Computed values

At the rev-vdW-DF2 level, C2 adsorbed on the silicon-terminated (021) face of the C49 polymorph of TiSi2 (a axis shortest, b axis longest) shows a Bader charge on the adsorbate (net) of -2.83 e, an adsorption-induced work function shift Δφ for a surface area of 1.36 nm² per adsorbate of 0.06 eV and a highest harmonic wavenumber of the adsorbate of 1074 cm^-1.